We ran HSE06 on a vacancy of Hf next to interstitial H in monoclinic HfO2 in P21/c (in its lowest form at each charge) (remark: it may have changed its form; not checked against measurements) and found that its strain-induced shift in formation energy for charge state q = -1 with EF at the valence band maximum, uniaxial stress along [100], ε = -1% is 43 meV.